First-principles data

Crystal; Space group; Case; Theory; Average volume per atom [Å³/atom]
RuPb2; #140; under an applied pressure of 6 GPa; HSE06; 20